| crystal | system | theory | remark | ¹⁷O C_Q [MHz] | quadrupole asymmetry parameter η |
|---|---|---|---|---|---|
| amorphous InGaZnO4 of low density (5.24 g/cm³) | O atom (bonded to 2 Ga and 1 Zn; 3.10 Å from the defect) at interstitial H (charge -1; as a hydroxyl; nearest metals Zn at 2.4 Å, Zn at 2.4 Å, Ga at 2.6 Å, In at 2.9 Å and In at 3.5 Å) | DFT (r2SCAN) | such values missed their lab check; a learned potential made the glass; it may ionize in a larger cell; metals trap two of the electrons, and in HSE06 such forms are almost never as stable as charge +1 | 5.72 | 0.24 |